Relaxed structures from a DFT study of N on As's site at the B core of the 90° Shockley partial in BAs (F-43m)

They can include metastable forms and reference structures, such as a clean host or a free molecule. Learned potentials proposed many of the starting structures, and made any amorphous part.

The defect in the dipole's cell (As287B288N, charge +1), relaxed in r2SCAN:
576
Lattice="16.5858 -16.6472 0.0114 18.557 16.6472 -0.0169 0 0 13.5337" pbc="T T T"
As 13.292 -11.44 0.017
As 19.169 -11.433 0.007
B 15.246 -10.739 0.017
As 9.282 -8.673 0.016
As 15.207 -8.656 0.013
B 17.166 -7.97 0.013
As 17.182 -5.892 0.013
As 22.986 -5.92 0.004
B 24.932 -5.264 0.02
B 7.256 -5.152 0.002
B 13.264 -5.175 0.008
B 19.145 -5.208 0.01
As 24.964 -3.211 0.03
As 13.341 -3.086 0.009
As 19.224 -3.132 0.01
B 21.195 -2.451 0.002
B 3.219 -2.421 0.019
B 15.354 -2.416 0.01
As 15.568 -0.34 0.022
B 17.553 0.349 0.005
B 0.993 0.353 0.028
As 17.786 2.423 0.009
As 30.002 2.378 0.017
As 12.037 2.553 0.013
B 25.824 3.016 0.036
B 19.777 3.119 0.006
B 31.946 3.128 0.01
B 13.981 3.175 0.003
As 25.849 5.137 0.016
As 14.069 5.226 0.008
As 19.886 5.195 0.007
B 27.841 5.849 0.005
B 16.014 5.901 0.005
B 21.87 5.878 0.009
As 10.249 7.977 -0.006
As 16.05 7.963 0.006
As 21.906 7.966 0.006
B 12.189 8.634 0.015
B 17.992 8.66 0.003
B 23.875 8.661 0.009
As 12.182 10.675 0.032
As 17.977 10.733 0.001
As 23.861 10.762 0.001
B 14.104 11.372 -0.004
B 19.915 11.436 0
As 19.841 13.513 -0.002
B 15.942 14.178 -0.007
B 26.906 -2.584 0.109
As 2.992 -0.332 0.059
B 6.736 0.402 0.065
B 11.593 0.567 0.289
As 27.213 -0.588 0.412
B 9.937 0.565 0.978
As 29.492 -0.555 1.546
As 9.318 2.542 1.534
B 10.279 -5.118 1.647
As 10.302 -2.995 1.584
B 7.365 5.965 1.644
As 14.427 -14.212 1.705
B 16.364 -13.501 1.704
As 16.249 -11.43 1.705
As 22.047 -11.408 1.686
B 12.262 -10.781 1.708
B 18.188 -10.739 1.702
As 12.239 -8.668 1.699
As 18.145 -8.667 1.7
As 23.932 -8.652 1.68
B 8.29 -7.955 1.707
B 14.216 -7.97 1.707
B 20.09 -7.985 1.693
B 25.875 -8.006 1.697
As 25.873 -5.977 1.706
As 14.231 -5.874 1.706
As 20.101 -5.913 1.696
As 8.289 -5.826 1.693
B 16.215 -5.197 1.706
B 22.046 -5.223 1.697
As 22.111 -3.155 1.698
As 4.245 -3.096 1.714
As 16.294 -3.115 1.709
B 29.702 -2.582 1.697
B 24.063 -2.494 1.714
B 6.2 -2.355 1.722
B 12.383 -2.351 1.681
B 18.284 -2.431 1.702
As 18.477 -0.355 1.693
As 24.236 -0.409 1.682
B 20.479 0.341 1.668
B 33.236 0.348 1.682
B 14.687 0.365 1.725
As 14.885 2.441 1.7
As 20.737 2.412 1.691
As 3.652 2.454 1.699
B 28.879 2.986 1.706
B 16.851 3.125 1.7
B 22.776 3.077 1.693
B 5.525 3.191 1.653
B 11.17 3.301 1.687
As 28.831 5.124 1.696
As 16.96 5.198 1.698
As 22.856 5.17 1.697
As 11.2 5.307 1.694
B 24.858 5.837 1.717
B 13.138 5.932 1.699
B 18.923 5.891 1.697
As 13.157 7.97 1.706
As 18.964 7.969 1.696
As 24.877 7.96 1.702
B 15.088 8.654 1.698
B 20.923 8.665 1.696
As 15.073 10.711 1.697
As 20.91 10.75 1.694
B 16.994 11.419 1.693
B 22.864 11.462 1.694
As 16.921 13.488 1.686
B 18.833 14.202 1.689
As 18.621 16.294 1.694
B 27.804 -5.322 1.755
As 27.799 -3.293 1.799
As 12.721 -0.278 1.764
B 3.966 0.378 1.763
As 26.74 2.315 1.777
As 6.031 -0.258 1.856
B 26.193 0.284 1.939
As 9.838 -0.234 3.019
B 9.398 -2.298 3.288
As 32.284 -0.381 3.343
B 23.301 0.304 3.345
B 30.242 0.311 3.317
B 8.348 3.274 3.253
As 8.329 5.297 3.317
As 17.348 -14.203 3.405
B 19.259 -13.492 3.407
As 13.291 -11.447 3.397
As 19.16 -11.429 3.399
B 15.249 -10.747 3.398
B 21.081 -10.733 3.393
As 9.279 -8.674 3.398
As 15.21 -8.663 3.396
As 21.045 -8.677 3.391
B 17.17 -7.976 3.395
B 22.972 -7.986 3.379
B 11.251 -7.95 3.386
As 17.184 -5.898 3.394
As 22.973 -5.946 3.387
As 11.257 -5.829 3.367
B 24.914 -5.32 3.392
B 13.253 -5.159 3.397
B 19.148 -5.218 3.392
B 7.307 -5.103 3.396
As 24.928 -3.3 3.398
As 30.642 -3.208 3.408
As 13.308 -3.061 3.406
As 19.224 -3.139 3.39
As 7.295 -2.966 3.389
B 3.2 -2.429 3.399
B 15.338 -2.408 3.404
B 21.185 -2.448 3.386
As 21.347 -0.371 3.371
As 2.973 -0.337 3.412
As 15.546 -0.333 3.441
B 0.999 0.358 3.39
B 11.78 0.395 3.439
B 17.557 0.351 3.41
As 17.785 2.424 3.394
As 23.712 2.365 3.414
As 29.979 2.387 3.377
As 12.02 2.482 3.375
As 6.472 2.553 3.396
B 13.967 3.14 3.394
B 19.781 3.116 3.387
B 31.947 3.119 3.379
As 25.843 5.132 3.434
As 14.06 5.208 3.391
As 19.889 5.196 3.387
B 27.84 5.843 3.396
B 16.008 5.889 3.39
B 21.876 5.88 3.387
B 10.248 5.965 3.378
As 10.251 7.991 3.389
As 16.046 7.955 3.388
As 21.913 7.974 3.385
B 12.194 8.635 3.402
B 17.988 8.655 3.388
B 23.889 8.677 3.39
As 12.189 10.669 3.422
As 17.973 10.728 3.384
As 23.886 10.79 3.383
B 14.102 11.382 3.396
B 19.909 11.43 3.384
As 19.83 13.506 3.38
B 15.941 14.182 3.377
B 26.825 -2.596 3.507
B 25.813 3.01 3.477
B 6.92 0.56 3.683
As 26.513 -0.592 3.812
B 8.562 0.552 4.397
As 24.222 -0.566 4.93
As 9.182 2.519 4.932
As 10.29 -3.002 5.037
B 33.227 0.347 5.048
B 7.373 5.951 5.035
As 14.414 -14.216 5.096
B 16.358 -13.507 5.106
As 16.245 -11.434 5.096
As 22.044 -11.4 5.101
B 12.286 -10.748 5.088
B 18.184 -10.743 5.096
As 12.254 -8.65 5.079
As 18.141 -8.672 5.091
As 23.936 -8.656 5.068
B 8.287 -7.96 5.091
B 14.225 -7.961 5.085
B 20.084 -7.993 5.091
B 25.873 -7.991 5.089
As 25.873 -5.96 5.097
As 14.239 -5.871 5.083
As 20.092 -5.925 5.088
As 8.288 -5.834 5.086
B 27.808 -5.308 5.124
B 16.22 -5.196 5.085
B 22.031 -5.246 5.078
B 10.273 -5.123 5.064
As 22.08 -3.195 5.078
As 4.224 -3.115 5.085
As 16.303 -3.118 5.086
B 24.021 -2.58 5.075
B 29.661 -2.507 5.087
B 6.159 -2.36 5.081
B 18.291 -2.43 5.082
B 12.334 -2.348 5.119
As 18.488 -0.354 5.092
As 29.481 -0.411 5.054
B 20.468 0.346 5.072
B 3.845 0.374 5.119
B 14.566 0.37 5.147
As 14.865 2.44 5.099
As 20.724 2.418 5.083
As 3.649 2.461 5.098
B 16.844 3.12 5.088
B 22.745 3.099 5.084
B 28.96 3.089 5.095
B 5.528 3.209 5.13
B 11.116 3.173 5.063
As 11.171 5.234 5.066
As 16.957 5.195 5.083
As 22.846 5.183 5.084
As 28.882 5.178 5.083
B 13.115 5.897 5.083
B 18.922 5.887 5.08
B 24.845 5.86 5.101
As 13.145 7.948 5.089
As 18.963 7.964 5.079
As 24.871 7.97 5.086
B 15.083 8.636 5.08
B 20.922 8.658 5.079
As 15.074 10.692 5.079
As 20.906 10.742 5.075
B 16.993 11.416 5.076
B 22.857 11.448 5.075
As 16.925 13.491 5.071
B 18.84 14.203 5.073
As 18.635 16.295 5.061
As 27.797 -3.276 5.16
As 5.795 -0.279 5.166
As 12.485 -0.258 5.242
As 26.989 2.35 5.164
B 27.531 0.307 5.325
As 8.665 -0.271 6.399
B 9.139 -2.328 6.662
As 21.425 -0.379 6.729
As 32.357 -0.376 6.748
B 23.479 0.306 6.7
B 30.415 0.305 6.715
As 23.751 2.374 6.745
B 8.344 3.249 6.664
As 8.318 5.279 6.723
As 17.371 -14.204 6.812
B 19.307 -13.495 6.826
As 13.292 -11.44 6.784
As 19.17 -11.431 6.794
B 15.246 -10.739 6.786
B 21.094 -10.749 6.806
As 9.282 -8.673 6.783
As 15.207 -8.656 6.781
As 21.054 -8.677 6.792
B 11.256 -7.959 6.769
B 17.166 -7.97 6.781
B 22.98 -7.967 6.763
As 17.181 -5.892 6.779
As 22.987 -5.919 6.771
As 11.27 -5.848 6.751
B 24.932 -5.264 6.788
B 7.255 -5.157 6.781
B 13.263 -5.174 6.775
B 19.145 -5.208 6.776
As 24.964 -3.211 6.797
As 30.642 -3.226 6.763
As 7.188 -3.056 6.776
As 13.339 -3.084 6.776
As 19.224 -3.132 6.776
B 21.195 -2.451 6.768
B 3.218 -2.421 6.792
B 15.352 -2.416 6.777
As 2.989 -0.331 6.831
As 15.563 -0.34 6.792
B 17.55 0.349 6.773
B 0.993 0.354 6.802
B 6.739 0.394 6.835
As 17.784 2.423 6.778
As 30.002 2.378 6.782
As 12.022 2.552 6.809
B 25.824 3.017 6.802
B 19.776 3.118 6.774
B 31.946 3.129 6.777
B 13.97 3.175 6.788
As 25.849 5.137 6.783
As 14.066 5.225 6.78
As 19.886 5.194 6.774
B 27.841 5.849 6.771
B 10.243 5.939 6.756
B 16.012 5.9 6.775
B 21.87 5.877 6.776
As 10.248 7.972 6.762
As 16.049 7.962 6.775
As 21.905 7.965 6.773
B 12.187 8.632 6.783
B 17.991 8.659 6.771
B 23.875 8.66 6.778
As 12.181 10.673 6.799
As 17.976 10.732 6.769
As 23.86 10.759 6.77
B 14.103 11.371 6.763
B 19.915 11.435 6.768
As 19.84 13.512 6.769
B 15.942 14.178 6.76
B 26.906 -2.584 6.876
As 6.506 2.478 6.859
B 11.583 0.567 7.066
As 27.214 -0.588 7.178
B 9.926 0.56 7.756
As 29.492 -0.556 8.312
As 9.239 2.518 8.332
As 23.931 -8.648 8.447
B 10.279 -5.117 8.418
As 10.301 -2.995 8.358
As 24.236 -0.408 8.449
B 20.479 0.341 8.434
B 7.361 5.975 8.413
As 14.416 -14.214 8.477
B 16.346 -13.502 8.483
As 22.075 -11.451 8.515
As 16.244 -11.429 8.477
B 12.26 -10.781 8.474
B 18.182 -10.735 8.477
As 12.238 -8.668 8.466
As 18.142 -8.662 8.471
B 8.291 -7.958 8.476
B 14.214 -7.969 8.473
B 20.084 -7.968 8.47
B 25.872 -8.008 8.464
As 25.873 -5.979 8.474
As 14.231 -5.873 8.473
As 20.097 -5.903 8.467
As 8.29 -5.83 8.463
B 27.802 -5.324 8.522
B 16.214 -5.196 8.472
B 22.045 -5.22 8.464
As 22.111 -3.153 8.464
As 4.251 -3.082 8.487
As 16.294 -3.114 8.475
B 29.701 -2.584 8.464
B 24.063 -2.493 8.481
B 12.38 -2.351 8.451
B 18.283 -2.43 8.467
B 6.209 -2.317 8.517
As 18.477 -0.355 8.458
As 12.708 -0.279 8.54
B 33.232 0.346 8.45
B 3.958 0.377 8.537
B 14.678 0.364 8.496
As 26.739 2.315 8.543
As 14.885 2.44 8.473
As 20.739 2.411 8.457
As 3.728 2.451 8.545
B 28.876 2.985 8.471
B 16.851 3.124 8.47
B 22.777 3.077 8.459
B 11.112 3.288 8.484
As 28.83 5.124 8.462
As 16.96 5.197 8.466
As 22.857 5.169 8.464
As 11.183 5.293 8.466
B 24.859 5.837 8.484
B 13.125 5.923 8.47
B 18.923 5.892 8.465
As 13.15 7.963 8.474
As 18.965 7.97 8.463
As 24.878 7.96 8.469
B 15.083 8.65 8.466
B 20.925 8.668 8.463
As 15.069 10.707 8.465
As 20.913 10.754 8.461
B 16.991 11.416 8.46
B 22.87 11.47 8.462
As 16.918 13.485 8.453
B 18.829 14.199 8.457
As 18.617 16.29 8.463
As 27.798 -3.295 8.566
As 6.02 -0.188 8.639
B 26.193 0.284 8.705
B 5.701 3.091 8.772
As 9.804 -0.217 9.792
B 22.97 -7.98 10.145
As 11.258 -5.83 10.135
B 9.393 -2.287 10.061
As 21.348 -0.37 10.138
As 32.279 -0.384 10.11
B 23.301 0.305 10.111
B 30.238 0.311 10.083
As 29.971 2.386 10.144
As 12.006 2.481 10.145
B 31.933 3.118 10.145
B 8.019 3.183 10.056
As 8.269 5.254 10.08
B 10.213 5.922 10.145
As 23.889 10.794 10.15
As 19.827 13.502 10.146
B 15.937 14.177 10.143
As 17.338 -14.206 10.172
B 19.245 -13.498 10.175
As 13.286 -11.447 10.164
As 19.161 -11.429 10.166
B 15.242 -10.744 10.165
B 21.082 -10.717 10.159
As 9.28 -8.677 10.165
As 15.206 -8.661 10.163
As 21.041 -8.666 10.158
B 11.251 -7.951 10.153
B 17.165 -7.972 10.162
As 17.182 -5.895 10.161
As 22.972 -5.942 10.153
B 24.914 -5.319 10.158
B 13.253 -5.159 10.164
B 19.144 -5.208 10.159
B 7.309 -5.103 10.163
As 24.928 -3.3 10.164
As 30.638 -3.213 10.175
As 13.309 -3.062 10.173
As 19.222 -3.134 10.157
As 7.304 -2.961 10.157
B 3.193 -2.43 10.166
B 15.338 -2.409 10.171
B 21.185 -2.447 10.153
As 2.965 -0.345 10.177
As 15.547 -0.334 10.207
B 0.993 0.355 10.156
B 11.757 0.396 10.216
B 17.558 0.351 10.176
As 17.79 2.424 10.16
As 23.712 2.365 10.181
N 6.499 2.605 10.182
B 25.813 3.01 10.244
B 13.959 3.139 10.161
B 19.784 3.116 10.153
As 25.843 5.131 10.201
As 14.056 5.205 10.157
As 19.891 5.196 10.153
B 27.84 5.841 10.163
B 16.006 5.888 10.156
B 21.877 5.881 10.154
As 10.229 7.966 10.155
As 16.045 7.953 10.155
As 21.915 7.976 10.152
B 12.178 8.619 10.169
B 17.987 8.654 10.154
B 23.89 8.679 10.156
As 12.18 10.658 10.188
As 17.972 10.726 10.151
B 14.096 11.375 10.163
B 19.908 11.429 10.151
B 26.825 -2.595 10.274
B 6.865 0.887 10.427
As 26.513 -0.592 10.578
B 8.514 0.657 11.127
B 5.697 3.106 11.559
As 24.222 -0.565 11.696
As 9.132 2.564 11.683
As 22.072 -11.446 11.804
As 12.254 -8.651 11.846
As 23.934 -8.65 11.833
B 20.078 -7.978 11.849
B 22.031 -5.244 11.845
B 10.274 -5.121 11.831
As 22.08 -3.193 11.845
As 4.233 -3.097 11.845
As 10.291 -2.998 11.803
B 24.021 -2.579 11.841
B 6.171 -2.318 11.819
As 29.48 -0.412 11.822
B 20.47 0.347 11.839
B 33.223 0.345 11.813
As 20.726 2.418 11.85
As 3.714 2.453 11.792
B 16.85 3.12 11.85
B 11.091 3.189 11.808
As 11.166 5.238 11.829
As 16.959 5.196 11.848
B 13.113 5.898 11.847
B 18.925 5.888 11.846
B 7.369 5.963 11.794
As 18.965 7.966 11.845
B 15.081 8.635 11.846
B 20.925 8.662 11.845
As 15.072 10.691 11.845
As 20.91 10.748 11.841
B 16.991 11.415 11.842
B 22.864 11.46 11.84
As 16.922 13.489 11.837
B 18.837 14.199 11.838
As 18.631 16.291 11.826
As 14.401 -14.217 11.857
B 16.337 -13.509 11.86
As 16.239 -11.434 11.858
B 12.284 -10.748 11.856
B 18.178 -10.74 11.855
As 18.137 -8.668 11.854
B 8.289 -7.962 11.857
B 14.223 -7.96 11.853
B 25.87 -7.992 11.855
As 25.873 -5.96 11.863
As 14.239 -5.872 11.85
As 20.088 -5.917 11.851
As 8.29 -5.836 11.851
B 27.807 -5.309 11.891
B 16.22 -5.196 11.852
As 27.797 -3.276 11.926
As 16.304 -3.117 11.853
B 29.66 -2.508 11.854
B 18.292 -2.429 11.851
B 12.336 -2.349 11.885
As 18.489 -0.353 11.858
As 5.797 -0.21 11.897
B 3.835 0.373 11.876
B 14.568 0.37 11.911
As 26.988 2.35 11.932
As 14.874 2.439 11.858
B 22.746 3.099 11.851
B 28.957 3.089 11.863
As 22.846 5.183 11.851
As 28.88 5.177 11.85
B 24.845 5.86 11.868
As 13.142 7.947 11.855
As 24.872 7.97 11.853
As 12.486 -0.26 12.006
B 27.53 0.307 12.093
As 8.654 -0.241 13.144
B 9.138 -2.312 13.419
B 8.349 3.26 13.439
As 17.367 -14.206 13.537
B 19.302 -13.497 13.525
B 21.095 -10.753 13.518
As 21.055 -8.679 13.526
B 11.257 -7.96 13.535
B 22.98 -7.968 13.527
As 11.271 -5.85 13.516
As 30.642 -3.225 13.53
As 7.189 -3.049 13.523
As 21.425 -0.379 13.496
As 32.357 -0.376 13.515
B 23.479 0.305 13.468
B 30.415 0.305 13.483
As 23.751 2.374 13.513
As 6.506 2.48 13.462
As 8.318 5.288 13.484
B 10.245 5.945 13.521
